First-principles data

Compound  Space group  System  Method  Remark  Result  measured
ZrO2  P42/nmc  P on O's site  DD-RSH-CAM  an unsure finite-size correction; this method missed its lab check  (+7/-1) charge transition level above the VBM 4.37 eV; (+7/-1) charge transition level below the CBM 2.30 eV  -
rhombohedral indium gallium zinc oxide  No. 160  Ce_Ga defect  HSE06  less sure for a partly filled d or f shell; the host's gap may be too narrow; not checked against measurements  (+1/0) charge transition level above the VBM 2.77 eV; (+1/0) charge transition level below the CBM 0.27 eV  -
4H-silicon carbide  -  V_Si defect, at a hexagonal (h) Si lattice site, total spin moment 2 μB in the 0 charge state and 3 μB in the -1 charge state, a metastable rather than ground state in the 0 charge state  HSE06  may be a broken-symmetry spin state  (0/-1) charge transition level above the VBM 1.24 eV; (0/-1) charge transition level below the CBM 1.90 eV  -
Cd substituting for In in free-standing monolayer InSe  -  -  rev-vdW-DF2  such values missed their lab check  (+1/0) charge transition level above the VBM 0.10 eV; (+1/0) charge transition level below the CBM 1.36 eV; Fermi-level position of the +1/0 charge-state transition, with the vacuum level as zero -6.06 eV; (0/-1) charge transition level above the VBM 0.69 eV; (0/-1) charge transition level below the CBM 0.77 eV; Fermi-level position of the 0/-1 charge-state transition, with the vacuum level as zero -5.46 eV  -
Cd substituting for W in free-standing monolayer 2H-WSe₂  -  -  r2SCAN+rVV10  such values missed their lab check  (+1/0) charge transition level above the VBM 0.06 eV; (+1/0) charge transition level below the CBM 1.65 eV; Fermi-level position of the +1/0 charge-state transition, with the vacuum level as zero -5.29 eV; (0/-1) charge transition level above the VBM 0.87 eV; (0/-1) charge transition level below the CBM 0.83 eV; Fermi-level position of the 0/-1 charge-state transition, with the vacuum level as zero -4.47 eV  -
Fe_W–H_ad complex in free-standing monolayer 2H-WS₂  -  -  HSE06  such values missed their lab check  (-1/-2) charge transition level above the VBM 2.54 eV; (-1/-2) charge transition level below the CBM -0.18 eV; Fermi-level position of the -1/-2 charge-state transition, with the vacuum level as zero -3.57 eV  -
cubic Sc2O3  Ia-3  P on O's site  DD-RSH-CAM  the host's gap may be too wide; this method missed its lab check  (+1/-1) charge transition level above the VBM 4.50 eV; (+1/-1) charge transition level below the CBM 2.78 eV  -
fluorite calcium fluoride  -  Hf_Ca defect  DD-RSH-CAM  spin-orbit coupling matters here, and is left out; less sure for a partly filled d or f shell; a charge may not be stable; the host's gap may be too wide  (+1/0) charge transition level above the VBM 11.25 eV; (+1/0) charge transition level below the CBM 2.10 eV; (0/-1) charge transition level above the VBM 11.47 eV; (0/-1) charge transition level below the CBM 1.87 eV  -
cuprite copper(I) oxide  -  B_O defect  G₀W₀@r2SCAN + r2SCAN relaxation energies  spin-orbit coupling matters here, and is left out; the carriers probably lie mostly on the host's atoms; a doubtful quasiparticle; not converged with the cell's size; not checked against measurements  (0/-1) charge transition level above the VBM 1.18 eV  -
beta-Si3N4  P63/m  vacancy of N next to a vacancy of Si, on the N site with 3 Si neighbours at a mean 1.73 Å, net spin 1 μB at charge -2 and 0 μB at charge -3  r2SCAN  one charge is never the lowest (negative U); this method missed its lab check  (-2/-3) charge transition level above the VBM 1.90 eV; (-2/-3) charge transition level below the CBM 3.09 eV  -
CuAu-ordered GaAlAs2  P-4m2  C on Al's site, an ordered alloy  r2SCAN with HSE06 band edges  this method missed its lab check  (+1/0) charge transition level above the VBM 1.23 eV; (+1/0) charge transition level below the CBM 0.61 eV; (0/-1) charge transition level above the VBM 1.49 eV; (0/-1) charge transition level below the CBM 0.35 eV  -
monoclinic HfO2  P21/c  interstitial Ta, net spin 0 μB at charge +3 and 1 μB at charge +2  HISS  the spin is unsure; this method missed its lab check  (+3/+2) charge transition level above the VBM 4.01 eV; (+3/+2) charge transition level below the CBM 2.57 eV  -
triclinic ordered Hf₀.₅Zr₀.₅O₂  No. 2  Cuᵢ defect, ordered alloy  DD-RSH-CAM  a lower state may be missing; less sure for a partly filled d or f shell; this method missed its lab check  (+3/+2) charge transition level above the VBM 0.62 eV; (+3/+2) charge transition level below the CBM 5.90 eV; (+2/+1) charge transition level above the VBM 3.85 eV; (+2/+1) charge transition level below the CBM 2.67 eV; (+1/-1) charge transition level above the VBM 5.54 eV; (+1/-1) charge transition level below the CBM 0.98 eV  -
cubic zinc(II) selenide  -  Fᵢ defect  HSE06  a lower state may be missing; the host's gap may be too narrow; this method missed its lab check  (+1/-1) charge transition level above the VBM 0.38 eV; (+1/-1) charge transition level below the CBM 2.04 eV  -
monoclinic ordered Ga₀.₁₂₅Al₀.₈₇₅N  No. 8  Fe_Al defect, ordered-alloy cell, site 2a, N coordination number 4, mean interatomic distance to these N atoms 1.90 Å  r2SCAN with HSE06 band edges  less sure for a partly filled d or f shell; a charge may not be stable; the host's gap may be too narrow; this method missed its lab check  (+2/+1) charge transition level above the VBM 0.21 eV; (+2/+1) charge transition level below the CBM 5.02 eV  -
diamond cubic Si  Fd-3m  interstitial Ru, in its lowest form at each charge  HSE06  the spin is unsure  (+1/0) charge transition level above the VBM 0.12 eV; rate of change with pressure of E_T − E_V for the (+1/0) level 1 meV/GPa; pressure coefficient of E_C − ε(+1/0) -19 meV/GPa  Si (Fd-3m): defect level above the valence band = 0.26 eV (for Ru, donor, interstitial (uncertain))